First-principles data

When Mg1 O4 S1 (phase not stated) is measured, the formation enthalpy is -1261.8 kJ/mol (298 K). Mg1 O4 S1 (space group I4_1/amd, no. 141) was studied in DFT-PBEsol, where its energy of formation equals -2.01 eV/atom. Cs1 I2 In1 (space group R-3m, no. 166) was studied in DFT (LDA), where its energy of formation equals -1.26 eV/atom. Nb3FeRh2 (space group P4/mmm) was studied in DFT-PBEsol, where its energy of formation equals -0.28 eV/atom. Within DFT-r2SCAN, ZnTa2O6 (space group Imm2) is found to have an energy of formation of -2.74 eV/atom. Within DFT-PBEsol, Hg1 Ta5 (space group P4/mmm, no. 123) is found to have an energy of formation of 0.18 eV/atom. As1 Nb1 Os1 (space group F-43m, no. 216) was studied in DFT-HSE06, where its energy of formation equals -0.54 eV/atom. Within DFT (LDA), Cu2 Ge1 Mg1 S2 Te2 (space group Fmm2, no. 42) (remark: doubtful: it includes the strain energy of another functional's geometry) is found to have an energy of formation of -0.37 eV/atom. Within DFT (LDA), Ag1 Hg1 In1 Se3 (space group Cm, no. 8) (remark: doubtful: it includes the strain energy of another functional's geometry) is found to have an energy of formation of -0.29 eV/atom.